First-principles data

Within DFT-r2SCAN, CuHg2GaTe2S2 (No. 5) is found to have an average distance from Te to its 4 nearest neighbors of 2.719 Å and an average distance from S to its 4 nearest neighbors of 2.464 Å.

Within DFT-r2SCAN, Hg2Pb2TeSe3 (No. 42) is found to have an average distance from Te to its 4 nearest neighbors of 2.995 Å.

Within DFT-HSE06, Li2Tl2STe3 (No. 5) is found to have an average distance from Te to its 4 nearest neighbors of 2.817 Å.

FrLiHgTeSe (No. 20) was studied in DFT-r2SCAN, where its average distance from Te to its 4 nearest neighbors equals 2.887 Å.

Within DFT-r2SCAN, MgCuInTe3 (Cm) is found to have an average distance from Te to its 4 nearest neighbors of 2.741 Å.

Within DFT-HSE06, Mg4Te3S (No. 8) is found to have an average distance from Te to its 4 nearest neighbors of 2.777 Å and an average distance from S to its 4 nearest neighbors of 2.533 Å.

Within DFT-r2SCAN, CuHg2GaTe3S (No. 8) is found to have an average distance from Te to its 4 nearest neighbors of 2.727 Å and an average distance from S to its 4 nearest neighbors of 2.467 Å.

Within DFT-r2SCAN, Ag2In2Te3Se (No. 5) is found to have an average distance from Te to its 4 nearest neighbors of 2.804 Å and an average distance from Se to its 4 nearest neighbors of 2.653 Å.

Within DFT-r2SCAN, MgZn5Te2Se4 (No. 8) is found to have an average distance from Te to its 4 nearest neighbors of 2.660 Å.

Within DFT-r2SCAN, MgCuInTeS2 (Cm) is found to have an average distance from Te to its 4 nearest neighbors of 2.661 Å and an average distance from S to its 4 nearest neighbors of 2.460 Å.

Within DFT-r2SCAN, K4Li4TeSe3 (No. 6) is found to have an average distance from Te to its 4 nearest neighbors of 2.893 Å and an average distance from Se to its 4 nearest neighbors of 2.781 Å.

Within DFT-HSE06, MgCd3TeS3 (No. 8) is found to have an average distance from Te to its 4 nearest neighbors of 2.780 Å and an average distance from S to its 4 nearest neighbors of 2.544 Å.

Within DFT-HSE06, Mg4STe2Se (No. 6) is found to have an average distance from Te to its 4 nearest neighbors of 2.748 Å and an average distance from Se to its 4 nearest neighbors of 2.620 Å.

Within DFT-HSE06, Cu2Al2Te2SeS (No. 1) is found to have an average distance from Te to its 4 nearest neighbors of 2.609 Å.

Within DFT-r2SCAN, Sn2Bi2Te2S3 (No. 8) is found to have an average distance from Te to its 4 nearest neighbors of 3.070 Å and an average distance from S to its 4 nearest neighbors of 2.888 Å.

Cu2In2STe3 (C2) was studied in DFT-r2SCAN, where its average distance from Te to its 4 nearest neighbors equals 2.707 Å.

HgZn3Te4 (No. 8) was studied in DFT-HSE06, where its average distance from Te to its 4 nearest neighbors equals 2.709 Å.

Within DFT-r2SCAN, MgCu2SiS2Te2 (C2) is found to have an average distance from Te to its 4 nearest neighbors of 2.626 Å.